formula & space group & system & experiment & theory & remark & surface formation energy [J m-2] \\
\hline
ordered Sc$_{0.5}$Al$_{0.5}$N(11-20) surface & R-3m, rhombohedral & 6.1 Å slab & - & MACE-MPA-0+D3(BJ) (machine-learned potential) & - & 2.86 \\
PrFe$_{2}$GaSb(100) surface & I4mm, tetragonal & 4.1 Å slab & - & DFT (LDA) & doubtful & 1.42 \\
MnZn$_{4}$Se$_{5}$(11-20) surface & R3m, rhombohedral & 4.1 Å slab & - & MACE-MPA-0 (machine-learned potential) & - & 0.26 \\
TaInS2 & P-6m2 & (11-20) surface, 8.2 Å film & - & CHGNet 0.3.0 (machine-learned potential) & - & 0.63 \\
In$_{2}$GaAs$_{3}$(11-20) surface & P3m1, trigonal & 6.3 Å slab & - & DFT-PBEsol & - & 0.60 \\
Sc$_{2}$O$_{3}$(0001) surface & R-3c, rhombohedral & 7.1 Å slab & - & revPBE & doubtful: it includes the strain energy of another functional's geometry & 1.23 \\
Ti & P6/mmm & (10-10) surface, 10.6 Å film & Ti (phase not stated): mean surface energy 1.69 J/m² (solid-vapor, at the melting point) & DFT-PBEsol & doubtful: it includes the strain energy of another functional's geometry & 2.57 \\
VAlO$_{3}$(0001) surface & R-3, rhombohedral & 4.5 Å slab & - & PET-OMat-S (machine-learned potential) & - & 1.38 \\
Ta$_{4}$WC$_{5}$(010) surface & Immm, orthorhombic & 4.4 Å slab & - & PET-OMat-S (machine-learned potential) & - & 1.25 \\
orthorhombic InS(010) surface & - & 10.7 Å slab & - & DFT-PBEsol & - & 0.79 \\
YSc$_{2}$N$_{3}$(001) surface & Cmcm, orthorhombic & 4.7 Å slab & - & r2SCAN+D3(BJ)-ATM & - & 1.29 \\
LaMnSi & P4/nmm & (100) surface, 8.0 Å film & - & DFT-PBE & - & 1.18 \\
ordered Cd$_{0.5}$Hg$_{0.5}$S$_{0.5}$Te$_{0.5}$(11-20) surface & R3m, rhombohedral & 8.7 Å slab & - & DFT-PBEsol & - & 0.17 \\
SrCo$_{2}$As$_{2}$(101) surface & I4/mmm, tetragonal & 11.1 Å slab & - & MACE-MPA-0 (machine-learned potential) & - & 0.94 \\
KSbS$_{2}$(001) surface & C2/c, monoclinic & 11.7 Å slab & - & LAK & doubtful: it includes the strain energy of another functional's geometry & 0.17 \\
ordered NiGe$_{0.5}$Si$_{0.5}$(010) surface & Pmc2$_{1}$, orthorhombic & 17.2 Å slab & - & MACE-MPA-0 (machine-learned potential) & - & 1.86 \\
PdNiGeSi(010) surface & Pmn2$_{1}$, orthorhombic & 5.7 Å slab & - & PET-OMat-S (machine-learned potential) & - & 1.15 \\
NaAlSi(100) surface & P4/nmm, tetragonal & 4.1 Å slab & - & RPBE & doubtful: it includes the strain energy of another functional's geometry & 0.55 \\
Ru$_{2}$Pt(001) surface & Immm, orthorhombic & 8.3 Å slab & - & MACE-MPA-0 (machine-learned potential) & - & 3.11 \\
Ga$_{2}$AlPAs$_{2}$(010) surface & Imm2, orthorhombic & 8.0 Å slab & - & PET-MAD-S 1.6 (machine-learned potential) & - & 0.77 \\
SrCuSb & P63/mmc & (11-20) surface, 4.5 Å film & - & DFT-PBEsol & - & 0.83 \\
beta-Ag2Te & P21/c & (001) surface, 3.9 Å film & - & r2SCAN+D3(BJ) & doubtful: it includes the strain energy of another functional's geometry & 0.47 \\
ordered TiGe$_{0.5}$Si$_{1.5}$(001) surface & P2/c, monoclinic & 6.4 Å slab & - & DFT (r2SCAN) & doubtful: it includes the strain energy of another functional's geometry & 1.88 \\
CSi2 & P-3m1 & (10-10) surface, 8.3 Å film & - & non-SCC DFTB (tight binding) & - & 1.70 \\
WCo & P-6m2 & (11-20) surface, 6.7 Å film & - & DFT-PBE & doubtful & 2.77 \\
RhF$_{3}$(11-20) surface & R-3c, rhombohedral & 9.8 Å slab & - & PET-MAD-S 1.6 (machine-learned potential) & - & 1.38 \\
rock-salt TaC(110) surface & - & 6.3 Å slab & TaC (phase not stated): mean surface energy 1.29 J/m² (1373 K) & RPBE & doubtful: it includes the strain energy of another functional's geometry & 3.01 \\
α-Tl(11-20) surface & - & 5.2 Å slab & Tl (phase not stated): mean surface energy 0.56 J/m² (553 K) & PET-MAD-S 1.6 (machine-learned potential) & - & 0.41 \\
AuSn2 & Fm-3m & (111) surface, 15.3 Å film & - & revPBE & doubtful: it includes the strain energy of another functional's geometry & 0.26 \\
AuCu$_{2}$Sn$_{3}$(110) surface & C2/m, monoclinic & 4.1 Å slab & - & DFT (LDA) & doubtful: it includes the strain energy of another functional's geometry & 1.04 \\
KO3Br & R3m & (11-20) surface, 9.1 Å film & - & DFT-PBE & - & 0.12 \\
W & Im-3m & (110) surface, 6.7 Å film & W (Im-3m): mean surface energy 2.9 J/m² & SevenNet-0 (machine-learned potential) & - & 4.14 \\